Calculated properties

## HCOO adsorbed on the Ir(211) surface with 1.6 preadsorbed acetylacetonate ligands per nm², 1.82 nm² cell, acac: acetylacetonate
rev-vdW-DF2 results
remark: the layer rearranges into a lower form than its reference; the search may have missed a lower arrangement of the layer
shortest bond from adsorbate O to surface Ir: 2.08 Å
O-C bond length within the adsorbate: 1.27 Å
C-H bond length within the adsorbate: 1.10 Å

## Si vacancy with added H near the interface of SiO2 on Si0.75Ge0.25(001) strained to Si, Si0.75Ge0.25 side of interface 1, d = 3.5 Å
HSE results
remark: one site in one model; a nearby site is lower; a lower state of another sort isn't counted; the defect moves or rebonds away from this site; not checked against measurements
binding energy (positive if bound) relative to a free H atom (charge +1 before and after): 3.69 eV
binding energy (positive if bound) relative to a free H atom (Fermi level at the CBM of Si0.75Ge0.25): 3.52 eV

## HfO2(001) (monoclinic, hydroxylated, bridging OH at 7.6 nm⁻²), surface Hf atom (bonded to 6 O, and to F of the adsorbate; 1.1 Å below the adsorbate-free surface's top heavy atom) beside reacted ClF3 (split into ClF2 (on Hf and O) and F (on Hf)), areal coverage of 0.95 per square nanometer
PBEsol ΔSCF on r2SCAN+rVV10 geometries results
remark: its lab check passed, but had no case like this; its calibration, in a metal, may not carry over; other products may be lower; less sure for a transition metal in a compound
core-level Hf 4f7/2 binding energy (from the vacuum level of the adsorbate-free surface, calibrated to one measured line): 21.63 eV

## the reaction CHCHCCHC* → CHCCHC* + CH* on Rh(100)
harmonic transition-state theory on optB88-vdW//rev-vdW-DF2 results
remark: the same calculation in rev-vdW-DF2 missed its lab check on barriers
log10 of the forward rate constant in s⁻¹ (200 °C): 2.1
log10 of the forward rate constant in s⁻¹ (300 °C): 4.1
log10 of the forward rate constant in s⁻¹ (400 °C): 5.5
log10 of the backward rate constant in s⁻¹ (300 °C, per site at unit coverages): -1.1

## low quartz (SiO2), (S_{O}–Na_{i}) defect complex, charge 0, spin 1/2, about C1 symmetry, nucleus: O with 2 Si at 1.59 to 1.70 Å and 1 Na at 2.17 Å, 1.7 Å from the atom with the most spin
HSE results
net p spin on the atom (in its PAW sphere): 0.009 electrons

## wurtzite GaN, (Fe_{Ga}–In_{Ga}) defect complex, charge +1, spin 2, about Cs symmetry, nucleus: Ga with 4 N at 1.93 to 1.99 Å, 3.16 Å from the atom with the most spin, mean of 2 alike
DD-PBE0 on HSE06 geometries results
remark: the isotropic part lacks core polarization
isotropic ⁶⁹Ga hyperfine coupling a: 13.8 MHz
axial ⁶⁹Ga hyperfine coupling b (A∥ = a + 2b): 0.95 MHz

## onefold-coordinated O atom bonded to a single Si near the interface of amorphous SiO2 on monolayer MoS2, 2.4 Å into the amorphous SiO2 from interface 2, total charge 0, reaction: O-H → bare O + H on a nearby anion
HSE06+D3(BJ) + transition-state theory with a kT/h prefactor results
remark: one path at one site in one model; an end point may not be fully relaxed; not checked against measurements
log10 of the zero-point-corrected forward rate per second (at 125 °C): -16.9
log10 of the zero-point-corrected forward rate per second (at 400 °C): -4.5

## HfO2:Eu (Pca2₁, 6.25% cation-site substitution, 1.56% of O sites vacant for charge balance), at zero stress, one Hf30Eu2O63 SQS realization, spatially uniform switching, roles of polar and spacer layers exchanged
r²SCAN results
remark: not checked against measurements
energy of the reversed state relative to the start, with the dopants left in place: 18.9 meV per formula unit
spontaneous polarization (half the charge switched along c): 46.5 μC/cm²

## solid V(iPr-amd)(C5Me5)Cl, molecular crystal, space group P21/c, Z = 4 in the primitive cell
rev-vdW-DF2 results
density: 1.257 g/cm³
lattice constant along the unique axis: 9.037 Å

## amorphous In-Zn oxide (In:Zn = 1:1), Zn atom (bonded to 4 O; 2.89 Å from the defect) at interstitial H (charge -1; as H on metal; nearest metals In at 1.8 Å, In at 1.9 Å, Zn at 2.9 Å, Zn at 3.0 Å and Zn at 3.2 Å)
r²SCAN results
remark: such values missed their lab check; a learned potential made the glass; usually not the lowest form at this charge
quadrupole coupling C_Q of ⁶⁷Zn: 24.6 MHz
field-gradient asymmetry η: 0.27

## single manganese atom on the (0001) face of osmium
r2SCAN+rVV10 results
distance to the nearest Os atom (at its lowest site): 2.56 Å
height above the clean surface's outermost atom (at its lowest site): 1.99 Å
Bader charge (at its lowest site): 0.68 e
magnitude of its Hirshfeld spin moment (at its lowest site): 4.31 μB
energy in the hcp hollow less that in the fcc hollow: -0.152 eV

## O vacancy with one H inside, in amorphous InLaO (cation ratio In:La = 5:1)
r²SCAN results
remark: a learned potential made the glass; not checked against measurements; in r2SCAN it would probably ionise first at some sites
standard deviation over sites of the lowest single-hop barrier (charge +1, from H on metal to a hydroxyl): 0.29 eV
standard deviation over sites of the lowest single-hop barrier (charge +1, H moves among the metals): 0.45 eV

## WOCl4* → WOCl3* + Cl* on Si-terminated tetragonal WSi2(112) with 14.5 preadsorbed Si atoms/nm², surface cell area 1.24 nm²
rev-vdW-DF2 results
remark: the surface itself rearranges; the layer rearranges into a lower form than its reference; the search may have missed a lower arrangement of the layer; the barrier may be too low, as DFT didn't follow the whole path
W-Cl distance in the transition state (breaking bond): 3.10 Å
magnitude of the transition state's imaginary frequency (rigid slab): 35 cm-1
net Bader charge on the adsorbate in the transition state: -2.03 e
zero-point correction to the forward barrier: -0.01 eV

## amorphous Ga-Zn oxide (Ga:Zn = 1:2), O atom (bonded to 1 Ga and 3 Zn; 2.83 Å from the defect) at interstitial H (charge -1; as H on metal; nearest metals Zn at 1.6 Å, Zn at 1.6 Å, Ga at 3.0 Å, Zn at 3.5 Å and Zn at 3.6 Å)
r²SCAN results
remark: such values missed their lab check; a learned potential made the glass; usually not the lowest form at this charge; includes a lasting rearrangement of the glass
quadrupole coupling C_Q of ¹⁷O: 3.03 MHz
field-gradient asymmetry η: 0.78

## gaseous YEt2(OH), name: diethyl(hydroxo)yttrium
ωB97X-D3(BJ) results
zero-point energy: 3.741 eV

## Si2CN4 (Aea2), Ni on Si's site
DD-RSH-CAM results
remark: less sure for a partly filled d or f shell; a charge may not be stable; this method missed its lab check
transition level above valence band (+1/0): 1.43 eV
transition level below conduction band (+1/0): 6.03 eV
transition level above valence band (0/-1): 1.66 eV
transition level below conduction band (0/-1): 5.80 eV

## addition of C2H2O4 to [TeO(C2O4)(OH)3]⁻ in water to give [TeO(C2HO4)2(OH)3]⁻, ligand, in any protonation state: oxalate
r2SCAN-D4/SMD//B3LYP-D4 with 12 explicit outer waters results
remark: not checked against measurements, and ωB97M-V/SMD's mean absolute error on binding constants is 2.5 log units
log10 of the equilibrium constant at 25 °C: -7.3

## (001)-oriented tetragonal P4mm PbTiO3 sandwiched between SrO-terminated SrRuO3(001) (bottom) and Pt(001) (top), with the electrodes shorted, 17 cation planes thick, ending in TiO2, cubic perovskite SrRuO3 and fcc Pt strained to fit the film, abrupt single-domain model, polarized away from the top interface, reached by spontaneous reversal from the opposite polarity, planes counted from the interface that the polarization points away from
r2SCAN+rVV10 results
remark: not checked against measurements
out-of-plane polar cation-anion offset in cation plane 7: 0.27 Å
out-of-plane polar cation-anion offset in cation plane 8: 0.34 Å
out-of-plane polar cation-anion offset in cation plane 9: 0.27 Å
out-of-plane polar cation-anion offset in cation plane 10: 0.34 Å
out-of-plane polar cation-anion offset in cation plane 11: 0.27 Å
out-of-plane polar cation-anion offset in cation plane 12: 0.34 Å

## gaseous SbH(tBu)2, name: bis(tert-butyl)hydridoantimony
ωB97M-V//ωB97X-D3(BJ) results
remark: not checked against measurements
vertical ionization energy: 8.00 eV
adiabatic ionization energy: 7.53 eV

## fluorinated β-Ga2O3(010) with 11.6 F/nm², ligand transfer F* + SiH2Cl2 → Cl* + SiH2FCl, which hands Cl to a top Ga atom (originally bonded to 3 F and 2 O), 1.37 nm² surface cell
HSE06-D3(BJ)//r2SCAN+rVV10 results
remark: r2SCAN+rVV10 missed its lab check on barriers; a lower path may exist; a more strongly bound state lies off this path; the ligand ends on another atom; the surface is metastable, as it has a lower form
overall barrier (largest rise from any state to a later one, desorption included): 0.13 eV

## H2S-covered zinc-blende ZnS(110) (one molecule per topmost Zn, degree of dissociation into SH and H equal to 1/3), band of the S-H stretch of SH bonded to Hf and Zn (2 modes per cell) at the reacting site after the step S-H* + HfCl4 → S-HfCl3* + HCl, cell area 1.2 nm²
r2SCAN+rVV10 results
remark: the product may have lower forms
harmonic wavenumber of the band's lowest mode: 2668 cm-1
harmonic wavenumber of the band's highest mode: 2673 cm-1

## one adsorbed Al atom on a (100)-oriented Cu substrate compressed by 3% along both in-plane directions
transition-state theory on RPBE with r2SCAN+rVV10's prefactor results
remark: not checked against measurements
rate per path of hopping in the easiest direction (25 °C): 97000 s⁻¹
rate per path of hopping in the easiest direction (100 °C): 3.6e+06 s⁻¹
rate per path of hopping in the easiest direction (250 °C): 2.2e+08 s⁻¹
rate per path of hopping in the easiest direction (400 °C): 2.2e+09 s⁻¹

## zircon-type ZrSiO4, point defect H_{i}, charge -1, C2h symmetry, local vibrational mode: the 2nd highest of 2, a bend or wag of H across its bonds to Si and Si
HSE06 at r2SCAN's lattice results
harmonic wavenumber: 1430 cm-1

## thermal ALD of HfSi on Si-terminated HfSi(210) (axes b < c < a) from Hf(N(CH3)2)3Cp, then SiH4, then H2, doses: 10 Pa for 2 s then 100 Pa for 10 s then 100 Pa for 10 s, with 5 s purges
a mean-field microkinetic model on rev-vdW-DF2 (worse than guessing on published processes) results
remark: this model missed its lab check; the model has no sink for the precursor's carbon, so any that stays limits growth; no growth of HfSi, with solid SiC favoured; that may be false, as this functional puts deposition too far uphill
net Hf growth per cycle (100 °C): 0.00 atoms/nm²
net Si growth per cycle (100 °C): 0.00 atoms/nm²
net Hf growth per cycle (200 °C): 0.00 atoms/nm²
net Si growth per cycle (200 °C): 0.00 atoms/nm²
net Hf growth per cycle (400 °C): 0.034 atoms/nm²
net Si growth per cycle (400 °C): 0.068 atoms/nm²

## the aqueous cleavage of the In-O bond of In(OH)2(H2O)-OIn(OH)2(H2O) (a cluster model of In2O3) by OH⁻, 3 further explicit waters, etchant at 1 mol/L, hydrolysis
LC-ωPBE-D3(BJ)/SMD//B3LYP-D4 results
remark: this method missed its lab check; the change with temperature is unreliable; the metal has fewer neighbors than in many solids, so may react far more easily than its film; the metal may hold too few waters; ωB97M-V's barriers on metals are below measured ones; forms with a further bridge, which can be much lower, were left out
log10 of the Eyring rate per bond in s⁻¹ (80 °C, 1 mol/L of etchant): 8.9

## GaEt3 adsorbed on fluorinated monoclinic ZrO2(-111), with 18.0 F per nm², intact molecule, surface coverage 0.75 nm^-2
r2SCAN+rVV10 results
remark: the surface is metastable, as it has a lower form
deformation energy of the surface: 0.14 eV
deformation energy of the adsorbate: 0.11 eV
interaction energy of the deformed adsorbate and surface: -1.01 eV
nonlocal dispersion term of the adsorption energy: -0.51 eV

## NH3 on C2H5-precovered Ru(0001) (3.9 C2H5/nm²), surface cell area 1.02 nm²
r2SCAN+rVV10//rev-vdW-DF2 results
remark: the same calculation in rev-vdW-DF2 missed its lab check on clean surfaces
adsorption energy (negative if bound): -0.83 eV
change in adsorption energy from the clean surface (positive if weaker): 0.48 eV

## gaseous Si(OMe)3(dmae), name: (2-dimethylaminoethoxy)trimethoxysilane
ωB97M-V//ωB97X-D3(BJ) results
remark: not checked against measurements
vertical ionization energy: 8.18 eV
adiabatic ionization energy: 7.29 eV

## elementary step CH3CH2OH* → CH3CH2O* + H* on CO-covered Mo(110) with 10.7 preadsorbed CO per nm², surface cell area 1.12 nm²
r2SCAN+rVV10//rev-vdW-DF2 results
remark: the same calculation in rev-vdW-DF2 missed its lab check on clean surfaces' barriers
activation barrier from the adsorbed reactant: 0.41 eV
reverse activation barrier from the separately adsorbed products: 1.60 eV
energy of the transition state less that on the clean surface, both relative to the gas: 0.51 eV

## otherwise H-covered Si(110), band of the Si-H stretch of SiH bonded to three Si (4 modes per cell) beside the reacting site before the step GaCl3(g) → GaCl2* + Cl* (at two bonded surface atoms (bare Si and bare Si)), 1.3 nm² cell
GGA-PBEsol results
remark: not checked against measurements; rough, from few k-points
infrared intensity (per cell, summed over both in-plane directions): 280 km/mol

## alpha-Al2O3 (R-3c), Ga on Al's site next to N on O's site, charge +2, spin 1/2, about C1 symmetry, nucleus: Al with 5 O at 1.84 to 1.98 Å and 1 N at 1.96 Å, 1.96 Å from the atom with the most spin
DD-PBE0 on HSE06 geometries results
remark: the isotropic part lacks core polarization
isotropic ²⁷Al hyperfine coupling a: -20.7 MHz
axial ²⁷Al hyperfine coupling b (A∥ = a + 2b): 0.50 MHz

## rutile SnO2 (P42/mnm), point defect Mo_{Sn}, charge 0, spin 1, about C2h symmetry, nucleus: Mo with 6 O at 2.01 to 2.06 Å, part of the defect and with the most spin
HSE results
net spin on the atom (in its Voronoi cell): 1.619 electrons
net s spin on the atom (in its PAW sphere): 0.008 electrons
net p spin on the atom (in its PAW sphere): -0.001 electrons
net d spin on the atom (in its PAW sphere): 1.490 electrons
net f spin on the atom (in its PAW sphere): 0.002 electrons